Computed values

formula, symmetry, system, method, remark, result
amorphous InGaZnO4 with a low mass density of 5.53 g cm⁻³, -, "In atom (bonded to 5 O; 3.77 Å from the defect) at an O vacancy (charge +2; the missing O was bonded to 2 In, 1 Ga and 1 Zn; nearest metals Zn at 2.2 Å, In at 2.5 Å, In at 2.6 Å, Ga at 3.0 Å and Ga at 3.3 Å)", HSE06 on r2SCAN geometries, "such values missed their lab check, which had only other elements; a learned potential made the glass; includes a lasting rearrangement of the glass", C_Q (e²qQ/h) of ¹¹⁵In 336 MHz
180° DW on (11-20) in wurtzite-type Al0.583Y0.417N, -, "{11-20} inversion domain boundary, 240 sites, one random draw of the alloy disorder", r2SCAN+rVV10, -, a-axis length of the single-domain crystal 3.420 Å; lattice parameter c of a single domain 5.166 Å
hydroxylated m-ZrO2(-111) with 4.5 bridging OH/nm², -, "reaction MoO2Cl2 → MoO2Cl* + Cl*, surface cell area 1.33 nm², p = 10 Pa", transition-state theory on optB88-vdW//r2SCAN+rVV10, "r2SCAN+rVV10 missed its lab check on sticking probabilities; includes a rearrangement of the surface; other bonds change too; the product can fall back, so it assumes a further step that takes 1 s; with estimated vibrations", "base-10 logarithm of the per-site net rate in s⁻¹ at 150 °C, assuming no competing reactions -0.6; base-10 logarithm of the per-site net rate in s⁻¹ at 250 °C, assuming no competing reactions -0.5; base-10 logarithm of the per-site net rate in s⁻¹ at 350 °C, assuming no competing reactions -0.5; base-10 logarithm of the per-site net rate in s⁻¹ at 450 °C, assuming no competing reactions -0.5"
Al segregated at the Σ7 (321)[-111] symmetric tilt grain boundary in fcc Rh, -, "solute at its minimum-energy site, area per solute 0.81 nm²", r²SCAN, -, nearest Rh neighbor distance of the Al solute 2.44 Å; net Bader charge of the Al solute 2.09 e; volume of the Voronoi polyhedron around the Al solute 13.6 Å³
CHC adsorbed on the Co/Si-terminated CoSi2(110) surface, -, -, RPBE//rev-vdW-DF2, the same calculation in rev-vdW-DF2 missed its lab check, formation energy relative to CH4(g) and H2(g) 3.74 eV
gas-phase reaction Si(CH3)3(N(C(CH3)(NCH3))(CH3)) → Si(CH3)(N(C(CH3)(NCH3))(CH3)) + C2H6, -, -, optB88-vdW//PBE0-D3(BJ), not checked against measurements, molar reaction enthalpy at 298 K 142.1 kJ/mol
TaRuB, "Pmma, No. 51", cell edges ordered b < c < a, r²SCAN, -, a 10.821 Å; cell parameter along the b axis 3.182 Å; lattice parameter c 6.321 Å
isolated slab with 6 metal-atom layers built from bulk ferroelectric Pca21 HfO2 in the (100) orientation, -, "top and bottom surfaces each with 4 adsorbed H2O per 25 Å² cell, polar direction c", one-shot HSE06 on r2SCAN+rVV10 orbitals and geometries, not checked against measurements; some molecules are loosely bound and turn easily; sensitive to the arrangement of H, "ionisation energy minus that of the adsorbate-free film (taken from the bulk valence band edge, mean of both sides) -2.41 eV"
"HfCp2Cl2 adsorbed on Si(100)-(2×1), with one Cl on each dimer atom", -, "intact molecule, surface coverage 0.85 nm^-2", r2SCAN+rVV10, -, "Q_Bader(adsorbate), net 0.01 e; change in vacuum level on adsorption 0.18 eV"
α-Al2O3, "R-3c, No. 167", "carbon in an interstitial position, M_tot = 0 μ_B at q = 0, M_tot = 1 μ_B at q = -1", HISS, -, total mass-weighted distortion ΔQ (0/-1) 2.14 amu^½ Å; maximum atomic displacement between charge states 0 and -1 0.26 Å
the aqueous cleavage of the Si-Ge bond of SiH2(OH)-Ge(SiH3)3 (a cluster model of SiGe) by F⁻, -, "3 further explicit waters, etchant at 1 mol/L, associative path", LC-ωPBE-D3(BJ)/SMD//B3LYP-D4, this method missed its lab check, ΔGPC relative to isolated reactants (T = 25 °C) -20.5 kJ/mol
wurtzite AlN, P63mc, "vacancy of Al next to interstitial H, charge 0, Cs symmetry, local vibrational mode: the 2nd highest of 3, a bend or wag of H across its bond to N", r²SCAN, the ground state's spin is unsure, Δω_harm (¹⁴N → ¹⁵N at an N site 1.03 Å from the defect H) -3.3 1/cm